r2SCAN gives Ca3Au4P2 (C2/m) a ΔH_f of -0.92 eV per atom.